First-principles data

At the HSE06 hybrid DFT level, monoclinic CsRbO2 (C2) (C2 ordering, 62% unlike pairs) shows a calculated band gap of 3.31 eV.

At the DFT-LDA level, rhombohedral Zr6CBi (R-3) shows a volume of 20.2 Å³ per atom.

According to HSE06 hybrid DFT, tetragonal MgAg2HfSe4 (I-4) has a density of 5.521 g/cm³, a mean distance to the nearest neighbour of 2.572 Å, a lattice constant a of 6.097 Å, a lattice constant c of 11.88 Å and a mean distance from the Hf site to its 4 nearest neighbours of 2.524 Å.

At the DFT-LDA level, hexagonal CsRbNaAs (P63mc) (at 1 GPa) shows a calculated smallest direct gap of 0.230 eV.